crystal  space group  case  method  remark  result  expt.
NbTaTiC3  P-3m1  point defect Sc_Ta (site 2 of 2), doped with 16.7% scandium  DFT (PBE)  -  N(E) within ~0.4 eV of E_F 0.295 states/eV per atom  -
PbBaSSe  R3m  -  DFT (PBE)  -  lattice parameter a 4.502 Å; c 21.87 Å  -
tetragonal SrHfO3  I4/mcm  P substituting for O (6-fold site), 1 in 18  DFT (PBEsol)  -  substitutional energy 7.7 eV  -
GeSi2  P-3m1  (11-20) surface, 3.9 Å film, hydrogen-capped  SCAN  -  electron affinity χ 2.9 eV  -
AgYSi  P-62m  -  DFT-LDA  doubtful: it includes the strain energy of another functional's geometry  enthalpy of formation -0.7 eV per atom  -
bct C  I4/mmm  (101) surface, 8.6 Å film, hydrogen-capped  DFT (PBE)  -  electron affinity χ 1.0 eV  -
rock-salt TaC  Fm-3m  (110) surface, 15.7 Å film  r2SCAN+rVV10  doubtful: it includes the strain energy of another functional's geometry  surface energy γ 3.7 J m⁻²  TaC (phase not stated): mean surface energy = 1.29 J/m² (1373 K)
MnNiSeTe  P3m1  (11-20) surface, 7.8 Å film  DFT (PBEsol)  doubtful  magnetic moment 0.8 μ_B/atom  -
BiSbTe3  R3m  nanosheet, 1L  PBE+D3(BJ)  -  cleavage energy 0.5 J m⁻²  -
Fe4Co  C2/m  (001) surface, 10.3 Å film  RPBE  doubtful  calculated bandgap 0.0 eV  -
CoFe  P-6m2  (11-20) surface, 6.1 Å film  EAM (force field)  -  surface energy γ 2.1 J m⁻²  -
MoTi  Cmmm  (100)-oriented surface, 11.1 Å thick film  optB86b-vdW  -  N(E) within ~0.2 eV of E_F 1.380 states/eV per atom  -